DFT results

Ag5Cu4 (I4/mmm)
functional: PET-OMat-S (machine-learned potential)
G_VRH: 26.01 GPa
VRH-averaged elastic modulus E: 71.94 GPa
second-order elastic constant C11: 129.0 GPa
second-order elastic constant C12: 78.98 GPa
second-order elastic constant C13: 98.26 GPa
second-order elastic constant C33: 113.0 GPa

W2CoPt9 (P4/mmm)
functional: PET-OMat-S (machine-learned potential)
G_VRH: 87.92 GPa
VRH-averaged elastic modulus E: 234.8 GPa
second-order elastic constant C11: 326.9 GPa
second-order elastic constant C12: 191.9 GPa
second-order elastic constant C13: 196.8 GPa
second-order elastic constant C33: 317.0 GPa